First-principles data

At the HSE06 defect energies in mass action level, Cd-doped GaSe (10^17.1 cm⁻³) grown at 700 °C with an anion share of 1 shows a log10 of the p-type carrier density in 1/cm³ of 15.85, a log₁₀ of the concentration of compensating charges in cm⁻³ of 13.99 and a dopant supersaturation of 0.224 eV.

At the VASP (PBEsol) level, the 4H polytype of SiC containing 10^20.7 Al dopant atoms/cm³ after growth at 2200 °C in a 10^−1 bar hydrogen ambient with anion share 1 (remark: hydrogen from H2 or its compound with the anion, whichever gives it the lower chemical potential) shows a log10 of the p-type carrier density in 1/cm³ of 20.70, a thermal ionisation energy of the acceptor of 0.160 eV and a dopant supersaturation of -0.00407 eV.

At the HSE (33% exact exchange) defect energies in mass action level, Na-doped SnS (10^18.75 cm⁻³) grown at 350 °C with an anion share of 1 shows a log10 of the p-type carrier density in 1/cm³ of 18.78, a log₁₀ of the concentration of compensating charges in cm⁻³ of 12.6 and a dopant supersaturation of -0.124 eV.

According to VASP (PBEsol with hybrid band edges), Nb-doped WS2 (10^20.5 cm⁻³) grown at 1100 °C with an anion share of 0.88 has a log10 of the p-type carrier density in 1/cm³ of 20.50, a thermal ionisation energy of the acceptor of 0.186 eV, a log10 of the solid solubility limit in atoms/cm³ of 20.56 and a dopant supersaturation of -0.0389 eV.

According to our DFT code (r2SCAN), CuInSe2 with Zn impurities at 10^18 cm⁻³, obtained under growth conditions of T = 600 °C, anion share 0.9 and Cu share 1 has a log10 of the p-type carrier density in 1/cm³ of 20.93, a thermal ionisation energy of the acceptor of 0.0386 eV and a dopant supersaturation of -0.591 eV.

According to HSE (25% exact exchange in Si, 33% in Ge) defect energies with mass action, Si, doped with 10^20.4 cm⁻³ B, grown at 1200 °C with 10^−4 bar of hydrogen, annealed at 600 °C has a log10 of the p-type carrier density in 1/cm³ of 20.40, a log₁₀ of the concentration of compensating charges in cm⁻³ of 12.76 and a dopant supersaturation of 0.420 eV.

According to VASP (PBEsol with hybrid band edges), niobium-doped WSe2 with a dopant concentration of 10^20.65 cm⁻³, annealed at 775 °C after growth at 1100 °C, an anion share of 0.8 and a hydrogen partial pressure of 10^−3 bar has a log10 of the p-type carrier density in 1/cm³ of 20.65, a thermal ionisation energy of the acceptor of 0.139 eV, a log10 of the solid solubility limit in atoms/cm³ of 20.78 and a dopant supersaturation of -0.0862 eV.

According to our DFT code (r2SCAN), ZnTe co-doped with 10^20.7 cm⁻³ Cu and 10^20.53 cm⁻³ In and grown at 1000 °C with an anion share of 1 has a log10 of the p-type carrier density in 1/cm³ of 20.25, a log₁₀ of the concentration of compensating charges in cm⁻³ of 20.07, a log10 of the solid solubility limit in atoms/cm³ of 20.90 and a dopant supersaturation of -0.161 eV.